With r2SCAN, we obtain for Pb4CdSe2Te3 (I4mm) a calculated Eg^dir of 0.752 eV.
Calculations on Mg2Pt2Ga (Immm) with PBEsol yield a V/N of 17.2 Å^3/atom.
Calculations on RhZn₇ (Fm3̄m) with PBEsol yield a polycrystalline shear modulus in the Voigt-Reuss-Hill approximation of 43.41 GPa, a VRH-averaged elastic modulus E of 116.7 GPa, a C11 of 154.0 GPa, a C12 of 110.0 GPa, a C44 of 68.22 GPa and an isotropic Poisson ratio (VRH) of 0.344.
With PBEsol, we obtain for Cs₂NaO₄Sb (I4̄) a C33 of 28.96 GPa, a C44 of 3.95 GPa, an isotropic Poisson ratio (VRH) of 0.398, a longitudinal wave velocity of the polycrystalline aggregate of 2.974 km s⁻¹, a polycrystalline transverse sound velocity of 1.222 km s⁻¹ and a θD from the mean sound velocity of 148.3 K.
With r2SCAN+D3(BJ), we obtain for HfTi4S10 (P-3m1) a formation energy per atom of -1.63 eV per atom.
With PBEsol, we obtain for Mn4Fe2GeSi (P-4m2) (-1.2% biaxial strain in the (001) plane) (remark: doubtful) a magnetic moment per atom of 0.51 Bohr magnetons per atom.
With PET-MAD-S 1.6 (machine-learned potential), we obtain for As₂LaMg₂ (P3̄m1) (+1.5% biaxial strain in the (0001) plane) an E_strain of 3.616 meV/atom and a mean in-plane stress (negative in compression) of 1.558 GPa.
With r2SCAN-L, we obtain for LiS₂ (Pa3̄) a V/N of 18.2 Å^3/atom.
With MACE-MPA-0 (machine-learned potential), we obtain for Co₃CuRu₃ (R3m) (remark: without LO-TO splitting) a highest optical phonon frequency at Γ of 219 cm-1.
Calculations on carbon ditelluride (Pnma) with LDA (remark: without LO-TO splitting) yield a highest optical phonon frequency at Γ of 1091 cm-1.
Calculations on CeFN (R3̄m) (+1.8% shear strain between [1-100] and [0001]) with MACE-MPA-0 (machine-learned potential) yield an E_strain of 0.980 meV/atom and a tangential stress of 1.193 GPa.
With TASK, we obtain for Hf2VIn (P4/mmm) a density of states N(E) averaged over approximately EF ± 0.2 eV of 0.875 states/eV per atom and a Fermi-surface average of vF of 3.339 10⁵ m/s.
With r2SCAN+SOC, we obtain for CaGa₄La (F4̄3m) a V/N of 21.0 Å^3/atom.
Calculations on CoCsS₂ (Immm) with PET-OMat-S (machine-learned potential) (remark: doubtful: it relaxed to a cell whose proportions differ from the given one's by over 8%) yield a polycrystalline shear modulus in the Voigt-Reuss-Hill approximation of 8.11 GPa, a VRH-averaged elastic modulus E of 21.10 GPa, an isotropic Poisson ratio (VRH) of 0.301, a longitudinal wave velocity of the polycrystalline aggregate of 2.780 km s⁻¹, a polycrystalline transverse sound velocity of 1.482 km s⁻¹ and a θD from the mean sound velocity of 160.8 K.
With HSE06, we obtain for Cl₈Hg₂K₂Pd (C2/m) a d_min(K–first shell) of 3.306 Å and a longest center-to-vertex distance in the K coordination polyhedron of 4.085 Å.
Calculations on L12 Co₃Ta (-1.5% uniaxial strain along [111]) with LAK yield a density of states N(E) averaged over approximately EF ± 0.2 eV of 0.589 states/eV per atom and a Fermi-surface average of vF of 3.124 10⁵ m/s.